First-principles data

Formula	System	Method	Remark	Segregation energy from its most stable site in bulk Ru (negative if bound) (most stable site) [eV]
Mn solute at the (11-21)[1-100] STGB in hcp Ru	number of solute atoms per unit GB area = 1.19 nm⁻²	DFT (PBEsol)	the same calculation in r2SCAN missed its lab check	-0.24